Calculated properties

Within r2SCAN meta-GGA, monoclinic C5 Cl2 La4 (space group C2/m) is found to have a mean atomic volume of 21 Å^3/atom. Within r2SCAN meta-GGA, tetragonal Ag1 Cu3 Hf2 (space group P4mm) is found to have a mean atomic volume of 16 Å^3/atom.